DFT results

compound; case; functional; remark; result
the reaction BH3* → BH2* + H* on Mo(110) precovered with 23.2 B per nm²; 1.12 nm² cell; r2SCAN+rVV10//rev-vdW-DF2; "not checked against measurements; an adsorbed state may be short-lived"; surface reaction energy ΔE, each adsorbate in its own cell -0.36 eV
reaction Ti(CH3)2Cp2* → Ti(CH3)2(Cp)* + (Cp)* on Si-terminated C54-TiSi2(111); -; optB88-vdW//rev-vdW-DF2; "this method puts whole depositions too far uphill; the surface itself rearranges"; surface reaction energy ΔE, each adsorbate in its own cell -0.05 eV
a-SiO₂ with a surface OH coverage of 4.1 per nm²; "reaction [C7H17NO2Si]H* + MoCl5 → [C7H17NO2Si]MoCl4* + HCl at a full inhibitor layer of (3-aminopropyl)triethoxysilane (bound by APTES + H* → SiC7H18NO2* + C2H6O; 1.4 per nm²), lateral cell area: 1.45 nm²"; optB88-vdW//r2SCAN+rVV10; "not checked against measurements; one patch of a glass that a learned potential made; the slab has a lower form"; reaction energy to the adsorbed products, relative to the separated reactants -0.71 eV
reaction SiN(C(CH3)(NCH(CH3)2))(CH(CH3)2)* → iPr-amd* + Si* on Cu(111); iPr-amd: N,N'-diisopropylacetamidinate; RPBE//rev-vdW-DF2; not checked against measurements; surface reaction energy ΔE, each adsorbate in its own cell 1.08 eV
Si₂₈B₆P₄O₇₅ model of BPSG with three B and two P for every 14 Si; reaction P=O + NH3 → P(NH2)-OH of one molecule with one P=O bond, one typical 1.45 Å bond, attacked P center with r_P–O = 1.45/1.56/1.56/1.58 Å, O of P=O coordinated by 1 P; rev-vdW-DF2 on r2SCAN+rVV10 geometries; "the same calculation in r2SCAN+rVV10 missed its lab check on reaction energies; the glass is a bond-switching model"; product-state energy with the free molecule plus empty glass as the zero of energy (negative = more stable) 0.77 eV
the reaction Al(CH3CH(CH2)CH3)(Me-amd)* → Al(Me-amd)* + CH3CH(CH2)CH3* on Al/Ir-terminated IrAl(110); Me-amd: N,N'-dimethylacetamidinate; r2SCAN+rVV10//rev-vdW-DF2; this method puts whole depositions too far uphill; surface reaction energy ΔE, each adsorbate in its own cell -0.20 eV
cyclo[C(CH₂CH₃)CH₂CH₂CH₂CH](ads) → cyclo[C(CH₂CH₃)CH₂CH₂CHCH](ads) + H(ads) on the mixed Ru/Si-terminated (110) surface of CsCl-structured RuSi; -; RPBE//rev-vdW-DF2; not checked against measurements; surface reaction energy ΔE, each adsorbate in its own cell 0.54 eV
SiCl₃N(CH₃)₂(ads) → N(CH₃)₂(ads) + SiCl₃(ads) on NbSi₂(10-12) with Si termination; -; r2SCAN+rVV10//rev-vdW-DF2; not checked against measurements; surface reaction energy ΔE, each adsorbate in its own cell -0.87 eV
reaction Ni(Cp)* + H* → Ni* + CpH* on Ni-terminated δ-Ni2Si(100) (axes b < a < c); -; rev-vdW-DF2; this method puts whole depositions too far uphill; surface reaction energy ΔE, each adsorbate in its own cell -0.03 eV
carbon-doped oxide (SiCOH) with one CH3 per Si (amorphous Si₂₂C₂₂O₃₃H₆₆ model); reaction Si-CH3 + NH3 → Si-NH2 + CH4 of one molecule with one Si-CH3 bond, for one representative 1.83 Å Si–C bond, attacked Si coordinated by 3 O and 1 C, leaving C by 3 H and 1 Si, at 110°, 111° and 111° to the breaking bond; r2SCAN+rVV10; "this method missed its lab check on reaction energies; the glass is a bond-switching model; the molecule splits at another bond first"; reaction energy E_rxn (w.r.t. the isolated molecule and bare glass, by-product outgassed, negative if downhill) -0.70 eV
a-Al₂O₃ with a surface OH coverage of 7.2 per nm²; "reaction O-H* + MoO2Cl2 → O-MoO2Cl* + HCl at a full inhibitor layer of butylamine (bound by BuNH2 + OH* → C4H10N* + H2O; 3.6 per nm²), less one molecule per cell,, lateral cell area: 1.11 nm²"; rev-vdW-DF2//r2SCAN+rVV10; "not checked against measurements; one patch of a glass that a learned potential made; the separated products may be too high; the slab has a lower form"; net reaction energy with reactants and products at infinite separation -0.31 eV
Ta(CH₃)₃Cl₂(ads) → Ta(CH₃)₂Cl₂(ads) + CH₃(ads) on Al₃Ta(110) with Al termination; -; optB88-vdW//rev-vdW-DF2; "this method puts whole depositions too far uphill; an adsorbed state has a lower form, perhaps behind a barrier"; surface reaction energy ΔE, each adsorbate in its own cell -1.75 eV